DFT results

Within r2SCAN, LiReF5 in P-1 is found to have a net magnetic moment of 0.0 μB/atom.

K3LaTe6 in R-3c was studied in r²SCAN+rVV10, where its net magnetic moment equals 0.0 μB/atom.

Within HSE06, orthorhombic Ba₂SiO₄ is found to have a calculated least direct gap of 6.42 eV, a density of 5.43 g/cm³ and an energy above competing phases of -67 meV/atom. In experiments on it, the density is 5.48 g/cm³ (Eu2+-activated phosphor).

Na₂BiSb in No. 14 was studied in r²SCAN+rVV10, where its volume equals 30 Å³/atom.